Calculated properties

Compound, Case, Theory, Remark, Result
"InGaZnO4 (amorphous, quench rate = 3 K/ps)", "In atom (neighbours O at 2.05, 2.07, 2.08, 2.20 and 2.29 Å; nearest metal Zn at 3.15 Å; 2.67 Å from the defect) at interstitial H (charge +1; as a hydroxyl; nearest metals In at 2.5 Å, In at 2.7 Å, In at 2.7 Å, Zn at 2.7 Å and Ga at 2.7 Å)", r²SCAN, "such values missed their lab check, which had only other elements; a learned potential made the glass", quadrupole coupling constant C_Q of ¹¹⁵In 359 MHz; asymmetry η_Q of the quadrupole coupling tensor 0.66
a-In–Ga–Zn–O with cation ratio In:Ga:Zn = 2:1:1, "In atom (bonded to 5 O; 3.92 Å from the defect) at an O vacancy (charge 0; the missing O was bonded to 1 In, 1 Ga and 1 Zn; nearest metals Ga at 1.5 Å, In at 1.9 Å, Zn at 2.5 Å, Ga at 3.4 Å and Zn at 3.5 Å)", HSE06 on r2SCAN geometries, "such values missed their lab check, which had only other elements; a learned potential made the glass; the sign means little, as η is near 1", quadrupole coupling constant C_Q of ¹¹⁵In 208 MHz